DFT results

the Σ5 (310)[001] symmetric tilt grain boundary in rock-salt TaC | RPBE (remark: not checked against measurements) | interfacial work of separation 1.97 J/m^2
anatase polymorph of TiO₂ with 1 O-site vacancy and substitution of 2 Ti by Nd per 12 formula units, lowest-energy config. found, stress σ = 0, s.g. P1, ideal anatase axes a ≤ b | r²SCAN+rVV10 (remark: not checked against measurements; the anatase cell is partly reconstructed; includes local shifts around the defects) | mean polar displacement Δ_Ti along a 0.035 Å | mean polar displacement Δ_Ti along b 0.029 Å | mean polar off-centring of titanium along the c axis 0.011 Å | ionic polarization P_ion (nominal charges) 12.9 μC/cm2
β-Si₃N₄(0001) surface terminated with 6.0 Si-H and 6.0 NH groups per nm², reaction N-H* + RuO4 → N-RuO3(OH)*, simulation cell cross-section 1.50 nm² | rev-vdW-DF2//r²SCAN+rVV10 (remark: r2SCAN+rVV10 missed its lab check on barriers; an electron probably moves on adsorption) | transition-state energy relative to the adsorbed state 1.72 eV
fourth transition state in the aqueous cleavage of the Si-Si bond of SiF-Si under the dimer of a nine-atom cage cut from Si(100) and capped with H (a cluster model of silicon) by HF2⁻, 3 further explicit waters, etchant at 1 mol/L, associative path; at this point: 2 H transfers | B3LYP-D4/C-PCM | length of the Si–Si bond to the leaving group 6.350 Å | magnitude of the imaginary vibrational frequency 657 cm^-1
Sn(NMe2)4 adsorbed on Si0.5Ge0.5(100), with OH on each dimer's Si and H on its Ge, on alternate sides of the row, coverage 0.82 per nm², intact | HSE06-D3//r²SCAN+rVV10 (remark: not checked against measurements; one random arrangement of the alloy; at best metastable, as a reacted form is lower in r2SCAN+rVV10) | adsorption energy (negative if bound) -1.19 eV
rs-MgO (16-f.u. supercell, 8 Mg replaced with Be), single SQS cell clamped at its stress-free shape and volume, P1 space group, pseudocubic setting with a ≤ b ≤ c, one domain, T = 0 K | r²SCAN+rVV10 with PBEsol's Born charges and ε∞ (remark: not checked against measurements; the rock-salt cell is probably only metastable; r2SCAN+rVV10 misses the rise in permittivity seen in real (Be,Mg)O films) | effective dielectric constant along the b axis over a ±1 MV/cm field range 17.4 | polarization change ΔP along b under a field of 1 MV/cm applied in the stiffer sense 1.40 μC/cm2 | stored energy density U under an electric field of 1 MV/cm in the less polarizable sense along b 0.69 J/cm³ | electric-field-induced polarisation under 1 MV/cm in the more polarisable sense of the b axis 1.51 μC/cm2 | charged energy density for a b-axis field of 1 MV/cm with the dielectrically softer polarity 0.77 J/cm³
a-HfO₂-coated a-InGaZnO₄, Hf atom (bonded to 7 O at 2.00 to 2.61 Å; 5.4 Å into the amorphous HfO2 from the interface) in a stack | HSE06 ΔSCF (remark: atoms' shifts narrowly missed their lab check; one small model of the interface; the frozen core made Hf's shifts 21% too large in test molecules) | Hf 4f core-electron binding energy shift (ΔCEBE), with the a-HfO₂ interior average set to zero -0.02 eV
oxygen vacancy near the a-Al₂O₃/a-In₃GaZn₂O₈ interface, d = 2.3 Å from interface 1 into a-In₃GaZn₂O₈, first shell 2 Ga / 1 Zn, EF = EV (a-In₃GaZn₂O₈), μ ref. O₂ molecule | HSE (remark: one site in one model; includes a wider rearrangement of the stack; not converged with the cell's size; a lower structure may be missing; not checked against measurements) | E^f (q = +2) -1.96 eV
the aqueous equilibrium [TiOF3(OH)]²⁻ + HF ⇌ [TiOF4]²⁻ + H2O | PBE0-D3(BJ)/SMD//B3LYP-D4 with 12 explicit outer waters (remark: not checked against measurements, and ωB97M-V/SMD's mean absolute error on binding constants is 1.8 log units) | base-10 logarithm of the equilibrium constant at 25 °C 5.5
reaction Zn(C2H5)2(g) + MoO2Cl2(g) → Mo(s) + ZnCl2(g) + C2H6(g) + 2 CO(g) + 2 H2(g) | ωB97M(2) with measured sublimation enthalpies (remark: the same calculation in ωB97M-V missed its lab check) | reaction enthalpy at 298 K 0.41 eV
V_O with 2 N substituting for 2 adjacent O, near the amorphous SiO₂/amorphous InGaZnO₄ interface, d_int = 1.3 Å (in a-InGaZnO₄, from interface #1) | HSE (remark: one site in one model; one charge is only metastable; the glass itself may hold the carrier; this method missed its lab check) | (0/-2) charge transition level above the VBM of amorphous InGaZnO₄ 3.46 eV | (-1/-2) charge transition level above the VBM of amorphous InGaZnO₄ 3.08 eV
amorphous MoO₃ with 4.1 OH/nm² (model of the native oxide on Mo), reaction O-H* + HfI4 → O-HfI3* + HI, simulation cell cross-section 1.46 nm² | r²SCAN+rVV10 (remark: one patch of a glass that a learned potential made) | Bader net atomic charge of the reacting O at the saddle point -1.09 e | Bader net atomic charge of the reacting H at the saddle point 0.28 e | Bader net atomic charge of the reacting Hf at the saddle point 2.26 e | Bader net atomic charge of the reacting I at the saddle point -0.22 e
the reaction CCHCHCHCHC* → CCHCHCHCC* + H* on Si-terminated TiSi(210) (axes b < c < a) | harmonic transition-state theory on optB88-vdW//rev-vdW-DF2 (remark: the same calculation in rev-vdW-DF2 missed its lab check on barriers) | log₁₀ of the forward rate constant kf (s⁻¹) at 200 °C 0.0 | log₁₀ of the forward rate constant kf (s⁻¹) at 300 °C 2.3 | log₁₀ of the forward rate constant kf (s⁻¹) at 400 °C 4.0 | log10 of the backward rate constant in site⁻¹ s⁻¹ at 300 °C and unit coverages 5.8
amorphous InGaZnO_x (In/Ga/Zn molar ratio 1/1/2), Zn atom (bonded to 4 O at 1.93 to 2.11 Å) (the lower in coupling of 2 such), undefected host, quenched structure no. 4 | r²SCAN with semicore states (remark: such values missed their lab check; a learned potential made the glass) | ⁶⁷Zn NQCC (C_Q) -26.6 MHz
amorphous InGaZnO_x (In/Ga/Zn molar ratio 1/3/6), O atom (bonded to 1 Ga and 3 Zn; 3.96 Å from the defect) at an O vacancy holding two H (charge +2; as one H on metal and a hydroxyl; the missing O was bonded to 1 In, 1 Ga and 1 Zn; nearest metals Ga at 2.1 Å, Zn at 2.5 Å, In at 2.7 Å, Zn at 3.3 Å and Ga at 3.5 Å) | LAK on r²SCAN geometries (remark: such values missed their lab check; a learned potential made the glass) | C_Q (e²qQ/h) of ¹⁷O -1.39 MHz
amorphous InGaZnO₄ with a low mass density of 5.53 g cm⁻³, O atom (bonded to 1 In and 2 Ga; 3.13 Å from the defect) at an O vacancy (charge 0; the missing O was bonded to 3 In and 1 Ga; nearest metals In at 1.5 Å, Ga at 1.8 Å, In at 2.6 Å, In at 2.7 Å and Ga at 3.2 Å) | r²SCAN (remark: such values missed their lab check; a learned potential made the glass; includes a lasting rearrangement of the glass) | C_Q (e²qQ/h) of ¹⁷O 4.24 MHz | EFG tensor asymmetry 0.33
gas-phase reaction Hf(CH3O)(MeCp)2(CH3) + Si(OH)(NH2)3 → Hf(OSi(NH2)3)(CH3O)(MeCp)(CH3) + MeCpH, second reactant: a molecular model of a silanol on nitride; surface modeled: silicon nitride; MeCpH: 1-methylcyclopentadiene | transition-state theory with Eckart tunneling on ωB97M-V//ωB97X-D3(BJ) (remark: not checked against measurements) | common logarithm of the limiting high-pressure reaction probability per collision at 100 °C -13.3 | common logarithm of the limiting high-pressure reaction probability per collision at 200 °C -12.2 | common logarithm of the limiting high-pressure reaction probability per collision at 300 °C -11.4 | common logarithm of the limiting high-pressure reaction probability per collision at 400 °C -10.8
gas-phase ion-pair formation e⁻ + Zn(MeCp)2 → Zn(MeCp)⁺ + MeCp⁻ + e⁻ | r²SCAN-D4//ωB97X-D3(BJ) (remark: not checked against measurements) | 0 K thermochemical limit for the reaction 8.43 eV
bixbyite indium(III) oxide, N-for-O substitution adjacent to a Si-for-In substitution, charge +1, spin 1/2, on the In site with 6 O at a mean 2.19 Å, about C1 symmetry, nucleus: In with 1 N at 2.12 Å and 4 O at 2.17 to 2.22 Å, 2.12 Å from the atom with the most spin | PBEsol on HSE06 geometries (remark: this charge is never the stable one) | local spin population from Voronoi analysis -0.004 electrons
the gas-phase ion-pair formation e⁻ + MgCl(NEt2) → Mg(NEt2)⁺ (rearranged) + Cl⁻ + e⁻ | PBE0-D3(BJ)//ωB97X-D3(BJ) (remark: not checked against measurements) | 0 K thermochemical limit for the reaction 7.90 eV
aqueous cleavage of the In-O bond of In(OH)2(H2O)-OZn(OH)(H2O)2 (a cluster model of an oxide of In, Ga, Zn or Sn, such as IGZO or ITO) by H2O2 (keeping its O-O bond), 3 extra explicit H2O, [etchant] = 1 M, incoming ligand coordinates to the metal first | ωB97M-V/SMD//B3LYP-D4 (remark: this method missed its lab check; the metal has fewer neighbors than in many solids, so may react far more easily than its film; the metal may hold too few waters; ωB97M-V's barriers on metals are below measured ones; forms with a further bridge, which can be much lower, were left out) | gas-phase electronic contribution to the activation free energy at 25 °C 48.2 kJ mol⁻¹ | ΔΔG‡_solv (continuum model, 25 °C) -1.4 kJ mol⁻¹ | zero-point energy contribution to the Gibbs free energy of activation at 25 °C -3.0 kJ mol⁻¹ | thermal enthalpy term in the activation free energy at 25 °C -0.2 kJ mol⁻¹ | entropic contribution (−TΔS‡) to the Gibbs free energy of activation at 25 °C -0.7 kJ mol⁻¹
3L MoSe₂ (AbA CaC AbA), site letters run upward through the stack, cations lowercase and anions uppercase | HSE06-D3(BJ) on r²SCAN+rVV10 geometries (remark: not checked against measurements) | Δφ (electrostatic potential in vacuum, above minus below) 0.0 mV | OOP 2D polarization (positive when pointing up) 0.000 pC/m
dissociative electron ionisation of an isolated CrOF molecule into CrF⁺, atomic oxygen and 2 outgoing electrons | CCSD(T)//ωB97X-D3(BJ) (remark: not checked against measurements; some of this molecule's thresholds have a large triples correction) | 0 K thermochemical limit for the reaction 13.37 eV
CH₃CH₂CH₂CH adsorbed on the Si-terminated Mo₃Si(110) surface | r²SCAN+rVV10//rev-vdW-DF2 (remark: the same calculation in rev-vdW-DF2 missed its lab check) | formation energy w.r.t. CH₄(g) + H₂(g) 2.95 eV
Ni₂TaTeSe in Pnma, No. 62, r2SCAN-relaxed structure, b < a < c | HSE06 + Boltzmann transport with a constant mean free path (remark: not checked against measurements; without dispersion, so weakly bound layers or chains may lie too far apart) | orbital MR (B ⊥ I, Bλ = 100 T nm, three-axis average) 1.1 % | orbital MR (B ⊥ I, Bλ = 1000 T nm, three-axis average) 36 % | longitudinal orbital magnetoresistance Δρ/ρ at Bℓ = 100 T nm, averaged over three axes 1.4 % | longitudinal orbital magnetoresistance Δρ/ρ at Bℓ = 1000 T nm, averaged over three axes 18 %
BHCl* → BCl* + H* on W(110) | RPBE//rev-vdW-DF2 | barrier height from the adsorbed reactant to the transition state 0.14 eV
(Mg, Ti)-codoped w-AlN with Mg on 8.33% and Ti on 8.33% of cation sites, (0001) growth plane, -3% biaxial strain, one quasi-random Al₄₀Mg₄Ti₄N₄₈ simulation cell, free of domain walls | GGA-PBEsol (remark: not checked against measurements) | e33 1.24 C/m2 | e31 -0.79 C/m2 | e15 -0.51 C/m2 | piezoelectric stress constant e31,f of a clamped thin film -1.19 C/m2
near-interface O vacancy in the nitrided SiO₂/4H-SiC system on the polar (0001) and (000-1) faces, 2.0 Å into the amorphous SiO2 from interface 1, the Si face, (0001), of 4H-SiC against nitrided SiO2, at a site bonded to 2 Si, Fermi level at the VBM of 4H-SiC, against O2 molecules | HISS (remark: one site in one model; probably a metastable form; not checked against measurements) | E^f (q = +2) 1.86 eV | E^f (q = +1) 5.21 eV
a free-standing (10-10) film of 3 cation layers cut from wurtzite (P63mc) AlN, bare | r²SCAN+rVV10 (remark: not checked against measurements; it may have no barrier to the lower form; only metastable) | tensile surface stress along the 3.10 Å in-plane lattice vector (compression negative) -2.88 N/m | τ⊥ (surface stress normal to the 3.10 Å cell edge, tension positive) -1.23 N/m | magnitude of the surface stress fxy (x along the 3.10 Å cell edge) 0.00 N/m
wurtzite AlN with Mg on 25% of the cation sites and Ta on 12.5% of the cation sites, (0001) film at -2% biaxial strain, one quasi-random Al30Mg12Ta6N48 cell, lowest unconstrained path found for polarization reversal in 48 formula units | r²SCAN+rVV10 | cell volume per cation at the saddle point 22.63 Å^3 | (c/a)_TS 1.667 | computed VBM–CBM gap (at the transition state) 2.03 eV
zinc-blende ZnSe in F-43m, Y on Zn's site, in the growth that favours it most, with chemical potentials relative to the elements of -2.95 eV for Y and 0 eV for Zn | r²SCAN with HSE06 band edges + a hydrogenic model with r²SCAN's band mass (remark: not checked against measurements) | defect formation energy ΔHD,q (q = 0, EF = EV) 2.28 eV
amorphous In-Ga-Zn oxide (In:Ga:Zn = 2:2:1), O atom (bonded to 2 In and 1 Ga; 2.74 Å from the defect) at interstitial H (charge -1; as H on metal; nearest metals Zn at 1.8 Å, In at 1.8 Å, Ga at 2.5 Å, Ga at 3.1 Å and In at 3.2 Å) | r²SCAN (remark: not checked against measurements; a learned potential made the glass; usually not the lowest form at this charge; without the cell's charged background, about 0.2 eV higher per unit of positive charge; with the core hole its sign may differ) | initial-state O 1s core-level binding energy shift relative to the O average in the defect-free film -0.52 eV | defect-induced initial-state shift in the O 1s binding energy of the same atom -0.28 eV